Simulation summary

We ran DFT-PBEsol on a neutral V(Al) center (site 6 of 6) in Al6P2As3Sb in Pmm2 (24-atom cell, from the pure elements) and found that its defect formation energy is 2.7 eV.

When a neutral Si-on-Cu antisite in Cu2MnSiS4 in Pmn21 (32-atom cell, from the pure elements) is calculated with DFT-r2SCAN, the defect formation energy is 2.9 eV.

We ran OFR2 on a neutral V(Au) center (site 5 of 5) in Au12Ag3Ga in P4/mmm (32-atom cell, from the pure elements) (remark: doubtful: it includes the strain energy of another functional's geometry) and found that its defect formation energy is 0.4 eV.

When a neutral V(Sc) center (site 1 of 2) in Sc4GaC2Bi in P-6m2 (32-atom cell, from the pure elements) is calculated with r²SCAN+SOC, the defect formation energy is 4.7 eV.

When a neutral Al vacancy (site 2 of 6) in GaAl3As4 in R3m (48-atom cell, from the pure elements) is calculated with SevenNet-0 (machine-learned potential), the defect formation energy is 2.6 eV.

We ran DFT-HSE06 on a neutral Co(Cu) center (next to 10 Co and 2 Cu) in Co5NiCu2 in Pmm2 (32-atom cell, from the pure elements) (remark: doubtful: it includes the strain energy of another functional's geometry) and found that its defect formation energy is -0.7 eV.

When a neutral V(Ba) center (site 1 of 2) in Ba3YNb2O9 in P-3m1 (30-atom cell, from the pure elements) is calculated with optB88-vdW (remark: doubtful: it includes the strain energy of another functional's geometry), the defect formation energy is 3.8 eV.

We ran DFT-r2SCAN on a neutral Sc vacancy (site 3 of 3) in Sc2GeO5 in C2/c (48-atom cell, from the pure elements) and found that its defect formation energy is 15.6 eV.

We ran DFT-r2SCAN on a neutral P vacancy in FrNa2Cu3P2 in R-3m (32-atom cell, from the pure elements) and found that its defect formation energy is 3.2 eV.

When a neutral V(Ir) center (site 1 of 2) in Ir2Ni in Pnma (24-atom cell, Ir-rich) is calculated with MACE-MPA-0 (machine-learned potential), the defect formation energy is 1.7 eV.

We ran DFT-PBEsol on a neutral H interstitial in CuCoCr4S8 in F-43m (28-atom cell, from the pure elements) (remark: doubtful) and found that its defect formation energy is 0.2 eV.

We ran DFT-r2SCAN on a neutral V(Pt) center in SrPt2ZnIn in I-4m2 (25-atom cell, from the pure elements) and found that its defect formation energy is 1.7 eV.